Simulation summary

| crystal | space group | system | theory | remark | work function φ [eV] | measured |
|---|---|---|---|---|---|---|
| HfZrSe2Te2 | Pm | sheet, 2 layers | DFT (PBE) | doubtful | 4.90 | - |
| Hf$_4$ScN$_5$ | I4/m | (001)-oriented surface, 9.0 Å thin film | WC | - | 1.89 | - |
| rock-salt HfC | Fm-3m | (110) surface, 6.5 Å film | DFT (LDA) | - | 3.62 | HfC (Fm-3m): work function 3.47 eV (298 K) |
| CaF2-type NiSi$_2$ | - | (111)-oriented surface, 18.9 Å thin film | DFT (PBE) | - | 4.56 | NiSi2 (Fm-3m): work function 5.03 eV |
| VSi$_2$ | - | film, in (0001) orientation,, ~8 Å thick, outermost V replaced by Ta | PW91 | - | 3.88 | - |
| InN | - | film, in (110) orientation,, ~8 Å thick, outermost In replaced by Y | RPBE | - | 2.68 | - |
| SbGaSe$_2$Te | R3m | ultrathin sheet, 2-layer | optB88-vdW | doubtful | 4.42 | - |
| SnBiSbSe4 | - | Cd substituting for Bi in a sheet, 1 in 4 | DFT (PBE) | doubtful | 5.65 | - |
| CoFe | Imma | (010) surface, 7.9 Å film | DFT (PBE) | - | 4.04 | - |
| tetragonal rutile VO$_2$ | - | (100)-oriented surface, 6.8 Å thin film | DFT (PBE) | - | 5.58 | VO2 (P21/c): work function 4.81 eV |
| TiGeSi | C2/c | (001) surface, 4.3 Å film | DFT (PBE) | - | 3.90 | - |
| AgAu | R-3m | (10-10)-oriented surface, 5.9 Å thin film | DFT (PBEsol) | - | 4.71 | - |
| TaTiO$_4$ | I4$_1$md | (110)-oriented surface, 7.1 Å thin film | DFT (r2SCAN) | - | 4.50 | - |
| B31 NiSi | - | (001)-oriented surface, 5.5 Å thin film | revPBE | - | 4.05 | NiSi (Pnma): work function 4.84 eV (approximate value) |
| rocksalt NbC | - | (001)-oriented surface, 8.9 Å thin film | DFT (PBE) | - | 3.50 | NbC (Fm-3m): work function 3.8 eV |
| TiVS2 | - | (010) film, about 12 Å thick (on the ordered crystal's own axes), with Hf for the outermost Ti | DFT (PBE) | - | 3.58 | - |
| NbTiSi$_4$ | P2$_1$/m | (010)-oriented surface, 3.6 Å thin film | DFT (PBE) | - | 4.45 | - |
| HfTiCrN$_3$ | I4mm | (110)-oriented surface, 6.5 Å thin film | DFT (LDA) | - | 3.08 | - |
| NiCoSi$_4$ | R-3m | (10-10)-oriented surface, 4.4 Å thin film | DFT (LDA) | - | 4.72 | - |
| Bi$_2$Se | P-3m1 | (10-10)-oriented surface, 10.8 Å thin film | r2SCAN+D3(BJ)-ATM | - | 4.21 | - |
| β-SbO2 | C2/c | (001) surface, 6.5 Å film | DFT (PBEsol) | - | 5.16 | - |
| Sn$_3$SSe$_3$Te$_2$ | - | $\mathrm{As_{Se}}$ (site 3 of 3) in a sheet, 16.7% As substitution | DFT (LDA) | doubtful: the k-mesh, or the interpolation on it, may be too coarse | 5.60 | - |
| Sb$_2$SeTe$_2$ | Cm | (010)-oriented surface, 6.3 Å thin film | DFT (PBE) | - | 4.62 | - |
| Ag | R-3m | (0001) surface, 14.0 Å film | DFT (PBEsol) | - | 4.55 | Ag (Fm-3m): work function 4.7 eV (photoelectric) |
| MoSi2-type CuHf$_2$ | I4/mmm | (001)-oriented surface, 16.5 Å thin film | DFT (PBEsol) | - | 4.01 | - |
| Cu$_2$Mn | P-3m1 | (0001)-oriented surface, 12.5 Å thin film | DFT (r2SCAN) | doubtful | 5.09 | - |
| NbTi$_2$N$_3$ | I4/mmm | (001)-oriented surface, 12.8 Å thin film | DFT (PBEsol) | - | 3.24 | - |
| ZnIn2 | I4/mcm | (101) surface, 6.5 Å film | DFT (LDA) | - | 4.30 | - |
| AlNi | - | film, in (110) orientation,, ~14 Å thick, outermost Al replaced by Fe | DFT (PBEsol) | - | 4.78 | - |
| FeLiP | P4/nmm | (100)-oriented surface, 7.3 Å thin film | r2SCAN+rVV10 | doubtful | 4.37 | - |
| In | R-3m | (0001)-oriented surface, 22.7 Å thin film | DFT (PBE) | - | 3.83 | In (I4/mmm): work function 4.09 eV (polycrystal, photoelectric effect) |
| Ru$_3$Mo | P6$_3$/mmc | (0001)-oriented surface, 8.6 Å thin film | DFT (PBE) | - | 4.65 | - |